Relaxed structures from a DFT study of these cases:
- C on O's site with added H near the interface of amorphous Al2O3 on amorphous InGa3Zn2O8
- C on O's site near the interface of amorphous Al2O3 on amorphous InGa3Zn2O8

They can include metastable forms and reference structures, such as a clean host or a free molecule. Learned potentials proposed many of the starting structures, and made any amorphous part.

A periodic cell (Al52CGa30HIn10O157Zn20, charge +1), relaxed in r2SCAN:
271
Lattice="11 0 0 0 11 0 0 0 25.3497" pbc="T T T"
Ga 8.371 3.899 0.228
O 7.866 9.379 0.231
O 0.285 9.905 0.286
In 2.523 3.898 0.429
Zn 7.546 0.331 0.721
Zn 3.614 0.669 0.681
O 5.614 7.185 0.733
Ga 9.586 9.095 0.929
Ga 5.545 5.226 0.971
Ga 3.443 7.333 1.005
O 5.787 3.19 1.212
O 3.686 5.462 1.165
O 8.952 5.459 1.157
O 1.519 7.723 1.203
In 10.985 6.189 1.254
O 8.991 2.815 1.607
O 2.991 2.283 1.671
Zn 10.933 2.872 1.679
O 3.294 10.088 1.719
O 0.365 0.991 1.765
Zn 1.442 9.696 1.901
O 8.972 10.559 2.144
O 6.255 0.352 2.194
O 0.785 4.46 2.327
O 9.855 7.799 2.326
Ga 6.021 2.099 2.632
Zn 8.293 6.405 2.749
O 5.995 5.496 2.815
O 3.926 7.804 2.788
Ga 10.279 0.393 3.149
O 7.25 7.987 3.121
Zn 8.693 3.676 3.261
Ga 5.614 7.272 3.349
Ga 2.801 2.007 3.449
Ga 3.853 9.848 3.439
In 7.274 10.005 3.469
O 0.358 9.832 3.585
O 4.622 2.541 3.873
O 7.272 2.472 3.935
Zn 4.741 4.579 3.912
O 0.909 6.705 3.881
Ga 10.686 8.075 3.966
O 2.876 0.338 4.122
Ga 1.236 4.797 4.085
O 9.986 1.852 4.293
O 8.715 5.242 4.293
Zn 2.76 7.124 4.305
O 5.407 9.743 4.404
O 1.736 2.93 4.589
O 3.074 5.205 4.693
O 8.614 10.687 4.95
O 2.928 8.896 5.026
Zn 1.589 10.34 5.079
Ga 8.27 1.53 5.206
O 5.156 7.192 5.179
Ga 5.414 2.442 5.586
O 5.851 4.245 5.642
O 10.055 8.042 5.666
O 0.485 4.677 5.833
Zn 10.677 2.883 5.872
Ga 4.591 8.824 5.965
O 6.601 1.151 6.106
In 7.774 4.975 6.166
Zn 4.766 5.851 6.445
O 8.712 2.863 6.512
In 2.406 3.871 6.539
Zn 10.709 6.314 6.589
In 9.079 9.596 6.707
O 0.567 10.353 6.659
O 3.983 2.407 6.772
O 4.482 10.421 6.99
O 7.052 9.17 7.205
O 1.311 7.051 7.426
Ga 6.256 10.813 7.362
O 0.929 2.433 7.46
O 9.132 5.74 7.457
Zn 1.655 0.614 7.602
O 6.298 5.947 7.678
Ga 0.829 8.756 7.67
O 3.604 5.072 7.78
O 4.198 7.996 7.77
O 8.812 0.273 8.119
Ga 4.403 1.914 8.496
In 7.994 2.238 8.489
O 10.124 8.905 8.457
O 6.088 1.154 8.701
Zn 2.813 6.686 8.695
Ga 3.834 9.728 8.665
In 6.17 7.795 8.752
O 2.006 9.495 8.829
O 3.107 0.718 8.906
Ga 5.426 4.811 8.986
Ga 0.347 2.695 9.228
O 7.107 3.988 9.25
Zn 8.755 5.157 9.233
O 9.632 3.239 9.538
O 5.45 9.648 9.616
O 4.469 3.278 9.716
Ga 9.529 10.953 9.824
O 0.148 0.919 9.9
O 1.579 3.925 9.852
O 7.814 7.39 9.946
Ga 9.555 7.94 9.897
O 4.88 6.295 9.985
O 10.127 6.254 10.244
Zn 1.781 10.962 10.265
Zn 6.288 0.159 10.529
O 8.146 1.024 10.611
O 2.1 6.834 10.628
Ga 3.038 3.332 10.876
O 9.82 9.494 11.014
In 0.677 5.343 11.196
O 2.835 9.733 11.252
O 2.386 1.722 11.528
In 9.074 2.677 11.634
Zn 7.822 6.448 11.681
Ga 4.416 6.38 11.764
H 6.114 3.762 11.918
Ga 2.128 8.211 11.872
O 5.134 0.709 11.978
O 0.019 3.406 12.092
O 3.536 4.67 12.085
O 8.531 4.719 12.126
O 6.068 6.969 12.402
Zn 3.406 0.091 12.457
Ga 0.902 1.592 12.716
Ga 9.87 9.109 12.875
O 10.036 1.187 13.02
C 6.124 3.665 13.006
O 3.485 7.493 12.958
O 8.501 7.889 12.98
O 0.595 8.261 12.996
Ga 5.675 1.763 13.289
O 7.401 2.66 13.297
O 0.583 5.598 13.298
O 1.724 0.019 13.472
Ga 6.747 8.307 13.521
Zn 4.269 4.106 13.769
Al 8.023 4.348 13.762
O 6.667 10.109 13.758
Al 0.187 4.003 13.894
O 1.369 2.702 14.067
Al 0.694 7.016 14.286
O 9.836 9.947 14.532
O 9.546 3.846 14.606
Ga 9.708 0.792 14.813
O 7.594 5.714 14.786
Al 3.763 7.526 14.783
O 4.27 5.724 14.974
O 3.419 9.344 15.042
O 5.52 1.399 15.107
O 5.824 7.667 15.082
Al 2.032 10.493 15.108
O 2.131 6.806 15.229
Al 6.555 10.909 15.28
O 10.394 7.252 15.424
O 3.362 3.455 15.498
Al 5.942 5.856 15.587
Al 1.595 2.509 15.831
O 0.873 4.295 15.818
Al 2.584 5.148 15.829
Al 8.798 6.562 15.847
O 8.134 0.49 15.868
O 2.429 0.95 16.024
O 10.683 1.861 16.055
Al 10.082 8.956 16.066
O 0.789 9.667 16.088
Al 4.845 2.729 16.191
O 8.348 8.283 16.152
Al 9.89 3.55 16.422
O 5.944 4.138 16.351
O 5.823 9.858 16.474
Al 6.661 8.272 16.739
Al 4.153 9.4 16.679
O 9.08 5.168 16.923
O 8.2 2.876 17.021
O 4.129 7.678 16.967
O 6.801 6.398 17.142
Al 7.408 4.428 17.356
Al 8.075 1.22 17.515
O 2.69 5.317 17.577
O 4.453 1.994 17.688
O 3.051 10.215 17.669
O 1.713 2.596 17.755
Al 1.316 9.64 17.805
Al 2.832 1.041 17.927
Al 2.997 6.987 18.137
O 10.318 9.122 18.099
O 10.471 3.488 18.204
O 1.536 7.964 18.241
O 6.649 0.609 18.331
Al 1.333 4.351 18.364
O 9.494 0.802 18.475
Al 0.064 1.804 18.486
O 6.934 8.552 18.47
O 1.053 0.237 18.568
O 0.251 5.744 18.583
Al 7.364 6.852 18.938
Al 9.591 5.073 18.955
O 9.118 6.885 19.041
Al 10.888 7.445 18.958
O 7.616 4.811 19.071
Al 5.27 1.571 19.239
Al 6.488 10.069 19.419
Al 9.576 10.243 19.352
O 3.535 0.956 19.677
O 4.835 9.366 19.671
O 3.591 6.798 19.766
O 6.099 2.927 20.139
O 2.01 4.258 20.075
O 6.08 6.458 20.097
O 0.598 1.92 20.218
O 8.085 10.075 20.232
Al 1.101 0.178 20.477
Al 6.256 4.716 20.541
O 5.854 0.478 20.634
O 2.209 9.758 20.579
O 9.891 4.727 20.676
O 0.293 7.514 20.68
Al 5.023 7.844 20.652
Al 3.886 10.48 20.686
Al 3.06 5.512 20.83
O 10.565 10.336 20.77
Al 1.413 3.041 21.248
O 4.485 4.61 21.39
Al 6.694 1.832 21.503
Al 0.151 5.844 21.549
Al 1.834 8.169 21.543
O 6.368 8.603 21.616
O 1.909 6.264 21.928
O 3.695 8.211 21.887
Al 7.727 9.585 21.908
O 8.371 2.357 21.982
O 7.297 4.892 22.04
Al 8.983 4.226 22.154
O 1.12 0.43 22.269
O 2.792 2.463 22.255
O 0.51 3.991 22.395
O 4.025 10.943 22.485
Al 10.739 10.195 22.597
Al 4.235 3.406 22.671
O 9.215 9.067 22.727
O 9.882 6.044 22.776
O 7.218 0.113 22.863
O 5.728 2.473 22.852
O 0.93 8.848 23.043
Al 2.591 0.839 23.052
O 5.094 6.395 23.422
Al 8.555 1.377 23.479
Al 6.668 5.773 23.457
Al 4.298 7.913 23.494
Al 5.483 10.808 23.533
Al 9.336 7.482 23.561
O 10.056 0.489 23.88
O 9.339 3.771 23.949
Al 0.105 3.977 24.078
O 7.667 7.12 24.054
O 5.466 9.147 24.153
O 4.115 3.496 24.43
O 2.966 8.012 24.644
O 2.171 0.553 24.703
Al 5.771 2.608 24.776
O 6.701 4.582 24.835
Al 1.141 8.395 24.791
O 5.19 0.872 24.908
O 7.597 1.928 24.878
O 0.98 5.178 25.006
O 10.354 7.71 24.998
O 0.582 2.604 25.085
Al 6.657 8.199 25.08
Al 0.463 0.758 25.239

A periodic cell (Al52CGa30HIn10O157Zn20, charge +2, net moment 1 μB), relaxed in r2SCAN:
271
Lattice="11 0 0 0 11 0 0 0 25.3497" pbc="T T T"
O 7.873 9.385 0.214
Ga 8.321 3.929 0.293
O 0.286 9.912 0.295
In 2.516 3.901 0.442
O 5.561 7.169 0.602
Zn 7.558 0.333 0.681
Zn 3.613 0.669 0.709
Ga 9.586 9.101 0.942
Ga 5.531 5.242 0.972
Ga 3.432 7.338 1.024
O 8.938 5.5 1.12
O 5.832 3.229 1.207
O 3.674 5.465 1.175
O 1.516 7.733 1.209
In 10.988 6.199 1.269
O 8.992 2.846 1.635
O 3.014 2.292 1.677
Zn 10.934 2.875 1.728
O 3.295 10.081 1.727
O 0.372 0.997 1.791
Zn 1.441 9.699 1.924
O 8.983 10.568 2.128
O 6.274 0.368 2.166
O 0.794 4.474 2.326
O 9.858 7.798 2.332
Ga 6.04 2.108 2.619
O 6.006 5.542 2.797
Zn 8.285 6.404 2.762
O 3.946 7.808 2.789
O 7.238 8.018 3.027
Ga 10.277 0.381 3.175
Zn 8.71 3.658 3.327
Ga 5.627 7.305 3.391
Ga 2.826 2.013 3.458
Ga 3.858 9.858 3.452
In 7.285 10.027 3.454
O 0.364 9.829 3.605
O 4.646 2.554 3.858
Zn 4.769 4.59 3.899
O 0.932 6.719 3.873
O 7.269 2.454 3.955
Ga 10.691 8.071 3.974
O 2.871 0.341 4.126
Ga 1.268 4.815 4.085
O 9.989 1.879 4.276
O 8.713 5.256 4.305
Zn 2.775 7.142 4.321
O 5.427 9.749 4.395
O 1.756 2.951 4.575
O 3.106 5.225 4.684
O 8.661 10.687 4.92
O 2.958 8.91 5.039
Zn 1.602 10.339 5.113
Ga 8.297 1.523 5.226
O 5.192 7.221 5.203
Ga 5.481 2.457 5.559
O 5.892 4.268 5.618
O 10.024 8.002 5.655
O 0.514 4.692 5.83
Zn 10.693 2.903 5.857
Ga 4.62 8.849 5.987
O 6.639 1.147 6.122
In 7.8 4.997 6.211
Zn 4.781 5.842 6.42
O 8.743 2.869 6.514
In 2.429 3.853 6.534
Zn 10.734 6.316 6.601
O 4.041 2.43 6.738
In 9.108 9.579 6.695
O 0.547 10.308 6.673
O 4.531 10.441 7.007
O 7.078 9.154 7.205
O 0.935 2.414 7.415
Ga 6.314 10.808 7.388
O 9.177 5.732 7.5
O 1.321 7.062 7.453
Zn 1.587 0.575 7.685
O 6.303 5.985 7.663
Ga 0.84 8.754 7.743
O 3.618 5.079 7.759
O 4.21 8.029 7.793
O 8.813 0.255 8.084
Ga 4.448 1.906 8.447
In 8.013 2.222 8.491
O 10.118 8.899 8.503
O 6.12 1.15 8.717
Zn 2.861 6.708 8.68
Ga 3.861 9.763 8.683
In 6.183 7.806 8.769
O 3.135 0.746 8.896
Ga 5.44 4.819 8.949
O 2.022 9.544 8.861
Ga 0.319 2.69 9.164
O 7.114 3.991 9.153
Zn 8.774 5.131 9.269
O 9.627 3.216 9.562
O 5.48 9.665 9.64
O 4.495 3.282 9.67
O 0.192 0.878 9.782
O 1.541 3.934 9.759
Ga 9.565 10.894 9.779
Ga 9.546 7.892 9.927
O 4.853 6.267 9.983
O 7.809 7.323 9.962
Zn 1.856 0.025 10.319
O 10.107 6.216 10.369
Zn 6.314 0.182 10.563
O 8.204 0.978 10.594
O 2.106 6.943 10.594
Ga 3.013 3.33 10.726
O 9.793 9.457 11.023
In 0.788 5.373 11.189
O 2.936 9.805 11.298
O 2.43 1.749 11.487
In 9.135 2.591 11.66
Zn 7.811 6.364 11.699
Ga 4.349 6.374 11.751
Ga 2.145 8.298 11.869
O 5.293 0.885 12.046
O 3.232 4.729 11.968
O 0.045 3.459 12.127
O 8.274 4.543 12.115
H 5.803 4.325 12.185
O 6.029 6.901 12.393
Zn 3.591 0.17 12.484
Ga 1.012 1.62 12.729
Ga 9.839 9.067 12.869
O 10.218 1.13 12.953
C 5.414 3.748 13.021
O 3.445 7.482 12.961
O 8.491 7.802 12.999
O 0.62 8.325 13.009
Ga 6.057 1.905 13.324
O 0.701 5.654 13.297
O 1.882 0.102 13.483
Ga 6.72 8.243 13.502
O 7.831 2.366 13.556
Zn 3.481 3.835 13.681
O 6.646 10.035 13.749
Al 8.116 4.153 13.803
Al 0.281 4.073 13.886
O 1.603 2.836 14
Al 0.735 7.07 14.293
O 9.781 9.954 14.492
O 9.672 3.995 14.611
Ga 9.623 0.827 14.707
O 7.521 5.545 14.746
Al 3.75 7.489 14.766
O 4.177 5.676 14.97
O 5.549 1.398 15.075
O 5.77 7.589 15.056
O 3.397 9.307 15.055
Al 2.03 10.482 15.1
O 2.115 6.85 15.318
Al 6.537 10.873 15.257
O 10.368 7.253 15.361
Al 5.865 5.759 15.547
O 3.323 3.427 15.632
Al 8.78 6.504 15.725
O 0.904 4.294 15.835
O 8.132 0.429 15.864
O 10.695 1.903 15.902
Al 1.609 2.51 15.856
Al 2.597 5.179 15.901
Al 10.021 8.948 16.015
O 2.403 0.927 16.051
O 8.294 8.208 16.088
O 0.757 9.656 16.061
Al 4.847 2.677 16.178
O 5.92 4.081 16.348
Al 9.929 3.573 16.4
O 5.802 9.823 16.453
Al 6.603 8.199 16.695
Al 4.132 9.377 16.673
O 8.228 2.876 16.948
O 9.074 5.183 16.903
O 6.743 6.338 17.116
O 4.162 7.677 17.051
Al 7.401 4.421 17.308
Al 8.088 1.222 17.466
O 2.681 5.319 17.644
O 4.452 1.949 17.69
O 3.052 10.188 17.699
O 1.686 2.574 17.782
Al 1.284 9.632 17.779
Al 2.826 1.022 17.941
O 10.283 9.113 18.087
O 10.463 3.48 18.192
Al 2.977 6.997 18.165
O 6.666 0.608 18.298
O 1.516 7.973 18.267
Al 1.305 4.344 18.377
O 6.909 8.528 18.421
O 9.485 0.802 18.469
Al 0.056 1.8 18.522
O 1.035 0.216 18.576
O 0.229 5.749 18.566
Al 9.565 5.083 18.92
Al 7.331 6.823 18.894
O 7.601 4.781 19.04
O 9.082 6.881 19.046
Al 10.854 7.446 18.952
Al 5.275 1.572 19.245
Al 6.5 10.073 19.317
Al 9.561 10.233 19.345
O 3.525 0.939 19.69
O 3.552 6.773 19.808
O 4.915 9.289 19.806
O 1.957 4.236 20.097
O 6.077 6.431 20.101
O 0.572 1.895 20.24
O 6.124 2.877 20.179
O 8.048 10.008 20.223
Al 1.095 0.153 20.476
Al 6.271 4.667 20.527
O 5.829 0.432 20.587
O 9.893 4.752 20.643
O 2.22 9.751 20.59
O 0.262 7.513 20.687
Al 4.925 7.704 20.685
Al 3.904 10.487 20.717
Al 3.018 5.463 20.848
O 10.536 10.339 20.779
Al 1.378 3.016 21.27
O 4.466 4.577 21.372
Al 0.126 5.849 21.536
Al 6.722 1.728 21.567
Al 1.804 8.172 21.554
O 6.344 8.572 21.651
O 1.877 6.245 21.939
O 3.657 8.217 21.912
Al 7.739 9.674 21.938
O 8.402 2.378 21.966
O 7.318 4.886 22.021
Al 9.004 4.232 22.105
O 1.113 0.424 22.269
O 2.765 2.469 22.282
O 0.433 3.948 22.399
O 4.011 10.957 22.501
Al 10.726 10.232 22.62
Al 4.234 3.385 22.665
O 7.105 0.139 22.777
O 9.861 5.998 22.805
O 9.198 9.098 22.75
O 5.723 2.459 22.861
Al 2.574 0.84 23.067
O 0.902 8.855 23.05
O 5.161 6.489 23.197
Al 6.694 5.783 23.42
Al 4.28 7.94 23.512
Al 8.801 1.773 23.599
Al 9.351 7.488 23.559
Al 5.465 10.856 23.55
O 10.091 0.575 23.919
O 9.337 3.623 23.961
O 7.664 7.155 24.003
Al 0.113 3.982 24.098
O 5.487 9.165 24.107
O 4.125 3.537 24.425
O 2.174 0.555 24.718
O 2.958 8.007 24.651
Al 5.769 2.622 24.773
O 6.699 4.621 24.807
Al 1.131 8.405 24.803
O 5.18 0.894 24.934
O 7.589 1.958 24.888
O 0.971 5.2 25
O 10.353 7.716 24.999
O 0.609 2.625 25.119
Al 6.666 8.217 25.063
Al 0.482 0.769 25.282

A periodic cell (Al52CGa30HIn10O157Zn20, charge +3), relaxed in r2SCAN:
271
Lattice="11 0 0 0 11 0 0 0 25.3497" pbc="T T T"
O 7.879 9.387 0.216
Ga 8.348 3.945 0.291
O 0.312 9.936 0.308
In 2.559 3.91 0.426
Zn 7.519 0.324 0.66
Zn 3.638 0.681 0.706
O 5.606 7.198 0.654
Ga 9.603 9.129 0.931
Ga 5.563 5.25 0.961
Ga 3.475 7.355 1.016
O 8.973 5.511 1.118
O 5.846 3.22 1.195
O 3.707 5.476 1.167
O 1.554 7.755 1.213
In 0.016 6.231 1.268
O 9.013 2.853 1.622
O 3.019 2.301 1.677
Zn 10.96 2.903 1.712
O 3.312 10.095 1.734
O 0.386 1.024 1.806
Zn 1.456 9.717 1.934
O 8.987 10.585 2.126
O 6.27 0.386 2.182
O 0.786 4.503 2.341
O 9.871 7.824 2.324
Ga 6.04 2.131 2.627
Zn 8.306 6.422 2.735
O 6.017 5.532 2.805
O 3.967 7.812 2.8
O 7.266 8.009 3.098
Ga 10.27 0.416 3.169
Zn 8.728 3.671 3.305
Ga 5.644 7.296 3.404
In 7.285 10.031 3.432
Ga 2.81 2.03 3.456
Ga 3.878 9.877 3.453
O 0.361 9.861 3.61
O 4.632 2.584 3.855
Zn 4.741 4.618 3.891
O 0.913 6.745 3.901
O 7.266 2.507 3.957
Ga 10.683 8.108 3.969
O 2.895 0.363 4.137
Ga 1.242 4.836 4.09
O 9.966 1.901 4.303
O 8.739 5.272 4.291
Zn 2.767 7.157 4.289
O 5.436 9.753 4.406
O 1.738 2.965 4.586
O 3.083 5.244 4.696
O 8.626 10.721 4.914
O 2.96 8.913 5.036
Zn 1.614 10.349 5.093
Ga 8.262 1.555 5.23
O 5.219 7.21 5.232
Ga 5.431 2.481 5.559
O 5.853 4.29 5.638
O 10.027 8.056 5.665
O 0.478 4.713 5.832
Zn 10.674 2.92 5.862
Ga 4.624 8.849 5.975
O 6.594 1.173 6.103
In 7.778 5.009 6.144
O 8.683 2.917 6.541
In 2.411 3.906 6.524
Zn 4.772 5.858 6.474
Zn 10.687 6.339 6.559
O 3.988 2.445 6.739
In 9.033 9.598 6.658
O 0.576 10.371 6.671
O 4.486 10.445 7.003
O 7.018 9.175 7.191
O 0.919 2.476 7.442
Ga 6.266 10.842 7.366
O 9.107 5.797 7.48
O 1.213 7.088 7.503
Zn 1.64 0.663 7.587
Ga 0.803 8.81 7.714
O 3.565 5.12 7.792
O 6.301 5.913 7.751
O 4.188 8.015 7.79
O 8.772 0.302 8.011
Ga 4.393 1.924 8.448
In 7.969 2.252 8.509
O 10.07 9.011 8.514
O 6.084 1.196 8.698
Zn 2.769 6.726 8.684
Ga 3.822 9.757 8.669
In 6.143 7.824 8.751
O 3.085 0.752 8.889
O 2.003 9.488 8.885
Ga 5.411 4.831 9.049
Ga 0.308 2.692 9.195
Zn 8.763 5.096 9.195
O 7.089 4.005 9.483
O 9.597 3.214 9.561
O 5.424 9.693 9.636
O 4.427 3.295 9.667
Ga 9.575 10.847 9.659
O 0.14 0.901 9.815
O 1.504 3.93 9.881
Ga 9.507 7.981 9.938
O 4.875 6.325 10.041
O 7.727 7.615 10.042
Zn 1.788 10.985 10.273
O 9.887 6.251 10.443
Zn 6.274 0.188 10.542
O 8.18 0.893 10.535
O 1.977 6.879 10.596
Ga 2.999 3.314 10.815
O 9.915 9.509 11.024
In 0.606 5.376 11.176
H 7.379 4.224 11.293
O 2.891 9.791 11.274
O 2.345 1.724 11.518
In 9.134 2.363 11.671
Zn 7.902 6.527 11.669
Ga 4.457 6.325 11.812
Ga 2.151 8.253 11.825
O 5.182 1.021 11.932
O 3.562 4.611 12.043
O 7.973 4.551 12.016
O 10.791 3.534 12.107
Zn 3.573 0.138 12.432
O 6.113 6.724 12.597
Ga 1.014 1.464 12.807
O 3.505 7.496 12.908
O 8.555 7.926 12.931
Ga 9.922 9.173 12.881
O 10.195 1.014 13.007
O 0.658 8.332 13.014
Ga 5.851 1.889 13.348
O 7.634 2.381 13.347
O 0.617 5.628 13.298
O 1.923 0.011 13.533
Ga 6.806 8.302 13.464
Zn 3.943 3.947 13.749
O 6.688 10.074 13.662
Al 0.132 4.034 13.843
Al 7.953 4.137 13.808
O 1.329 2.745 14.033
Al 0.767 7.063 14.265
O 7.829 5.797 14.495
O 9.528 3.853 14.585
O 9.746 9.937 14.582
C 5.934 3.711 14.651
Al 3.812 7.498 14.723
Ga 9.629 0.793 14.806
O 4.321 5.641 14.826
O 5.256 1.012 14.942
Al 6.09 5.926 15.009
O 5.789 7.693 14.982
O 3.45 9.271 15.11
O 2.196 6.783 15.227
Al 2.13 10.47 15.169
Al 6.515 10.751 15.247
O 10.467 7.32 15.392
O 3.181 3.452 15.54
Al 8.904 6.552 15.699
O 8.027 0.553 15.82
Al 1.458 2.535 15.839
O 5.739 3.355 15.829
O 0.762 4.313 15.835
Al 2.518 5.131 15.87
O 2.584 1.06 15.951
O 10.646 1.877 16.009
Al 4.233 2.052 16.004
Al 10.047 8.955 16.098
O 0.781 9.746 16.09
O 8.296 8.143 16.189
Al 9.886 3.64 16.419
O 5.87 9.718 16.515
O 6.55 5.998 16.761
Al 6.577 7.993 16.818
Al 4.183 9.342 16.751
O 8.114 3.02 16.915
O 9.112 5.287 16.913
O 4.22 7.638 17.079
Al 8 1.34 17.447
Al 7.486 4.63 17.426
O 2.61 5.313 17.601
O 3.015 10.25 17.612
O 4.34 1.904 17.715
O 1.633 2.572 17.76
Al 1.287 9.633 17.802
Al 2.745 1.034 18.087
O 10.295 9.124 18.097
O 10.428 3.522 18.211
Al 2.985 6.965 18.151
O 6.607 0.658 18.27
O 1.531 7.969 18.253
O 9.444 0.87 18.403
Al 1.244 4.375 18.404
Al 0.007 1.841 18.524
O 6.937 8.483 18.49
O 1.016 0.232 18.576
O 0.169 5.785 18.6
O 7.724 4.636 19.141
Al 9.535 5.116 19.079
Al 10.887 7.468 19.052
Al 5.232 1.574 19.247
Al 6.463 10.105 19.297
Al 9.584 10.33 19.311
O 9.102 6.937 19.371
O 4.849 9.308 19.669
O 3.441 0.944 19.769
O 3.534 6.765 19.792
Al 7.474 7.389 19.783
O 6.036 6.34 19.993
O 1.959 4.271 20.096
O 8.07 10.139 20.145
O 0.581 1.92 20.233
O 6.104 2.838 20.183
Al 1.128 0.171 20.492
Al 6.309 4.631 20.486
Al 4.949 7.723 20.549
O 5.77 0.4 20.559
O 2.222 9.732 20.592
O 9.984 4.699 20.737
Al 3.917 10.448 20.721
O 0.36 7.487 20.75
O 10.558 10.358 20.752
Al 3.064 5.463 20.87
Al 1.419 3.022 21.272
O 6.79 8.271 21.26
O 4.495 4.553 21.362
Al 6.721 1.674 21.567
Al 0.225 5.815 21.638
Al 1.875 8.171 21.58
O 3.799 8.24 21.869
Al 7.778 9.618 21.851
O 8.396 2.36 21.977
O 7.331 4.912 22.005
O 1.985 6.271 22.006
Al 8.986 4.223 22.126
O 1.129 0.443 22.268
O 2.809 2.452 22.26
O 0.594 4.004 22.449
O 4.015 10.93 22.508
Al 10.752 10.233 22.612
O 7.067 0.05 22.691
Al 4.268 3.376 22.664
O 9.24 9.097 22.72
O 5.745 2.427 22.862
O 9.914 5.997 22.852
Al 2.598 0.843 23.065
O 0.959 8.883 23.058
O 5.108 6.363 23.336
Al 6.691 5.778 23.424
Al 4.311 7.867 23.497
Al 5.473 10.806 23.538
Al 8.854 1.788 23.606
Al 9.37 7.495 23.565
O 10.122 0.575 23.917
O 9.379 3.621 23.94
O 7.689 7.133 24.009
O 5.548 9.097 24.006
Al 0.15 4.009 24.112
O 4.149 3.483 24.428
O 2.996 8.031 24.643
O 2.198 0.574 24.72
Al 5.796 2.586 24.768
O 6.744 4.611 24.812
Al 1.169 8.433 24.808
O 5.234 0.837 24.942
O 7.615 1.937 24.867
O 1.005 5.216 25.027
O 10.379 7.749 24.999
Al 6.693 8.203 25.046
O 0.625 2.639 25.123
Al 0.507 0.784 25.287
